Calculated properties

crystal; system; functional; remark; result
interstitial B at the coincidence interface of RuAl(110) with Si-terminated 3C-SiC(111); one solute atom per 1.64 nm², matched at 13:20 surface cells, rotated by 16.1°, SiC strained by 0.8% and -1.3%; r²SCAN; "not checked against measurements; an idealized interface, with no sites tried inside the SiC; the host has moments that may be an artifact; a lower, rearranged form isn't counted"; surface segregation energy of an interstitial solute from bulk RuAl onto the RuAl fracture surface (< 0 when bound) -1.12 eV
gaseous GeFI; name: fluoroiodogermylene; ωB97M-V//ωB97X-D3(BJ); -; "I 5p contribution to the orbital from which the electron is removed in vertical ionisation 82 %; Ge 4s contribution to the orbital from which the electron is removed in vertical ionisation 7 %; Ge 4p contribution to the orbital from which the electron is removed in vertical ionisation 7 %; RMS radius of the orbital vacated by vertical ionization 1.8 angstrom"
InGaZnO4 (amorphous, quench rate = 3 K/ps); "Ga atom (bonded to 5 O; 3.71 Å from the defect) at interstitial H (charge -1; as H on metal; nearest metals Zn at 1.6 Å, In at 1.8 Å, In at 3.4 Å, In at 3.4 Å and Zn at 3.4 Å)"; r²SCAN; "not checked against measurements; a learned potential made the glass; usually not the lowest form at this charge; includes a lasting rearrangement of the glass; without the cell's charged background, about 0.2 eV higher per unit of positive charge; with the core hole its sign may differ"; "Ga 1s XPS binding energy shift (initial-state approximation) referenced to the mean of all Ga sites in the defect-free film -0.03 eV; initial-state ΔBE(Ga 1s) vs. the same atom without the defect -0.07 eV"
CH3C(CH)O adsorbate on Cu(111); -; rev-vdW-DF2; -; "d_min(C–Cu), adsorbate C to surface Cu 2.02 angstrom; d_min(O–Cu), adsorbate O to surface Cu 1.97 angstrom; carbon–hydrogen bond length in the adsorbate 1.10 angstrom; longest carbon-carbon bond length in the adsorbate 1.51 angstrom; carbon–oxygen bond length in the adsorbate 1.29 angstrom"
atomic fluorine adsorbed on the clean (0001) facet of Co; adsorbate loading of 1.19 per nm²; rev-vdW-DF2; the same calculation in r2SCAN+rVV10 missed its lab check; "ΔE_ads (negative means binding) -4.40 eV; E_ads (vs. ½ F2) -3.21 eV"
alpha-titanium; vacancy-mediated Re diffusion on the Ti sublattice, path: the lowest for long-range travel within one plane; RPBE; -; migration energy ΔEm 0.75 eV
V atom inserted into amorphous SiO2; q = +1, midgap Fermi level, mean over the most stable site in each supercell; PBEsol on r²SCAN geometries; "not checked against measurements; a learned potential made the glass"; "E_sol (ref. bulk V) 3.07 eV; solution energy relative to a free V atom -2.90 eV"
interstitial Ge impurity in hydrogenated silicon nitride dielectric (amorphous SiN:H, [H] = 20 at.%); EF at midgap; r²SCAN; "not checked against measurements; the glass is a bond-switching model; no lower charge was tried; the guest binds to a flaw of the glass in some cells"; lowest-energy charge state 0.00 e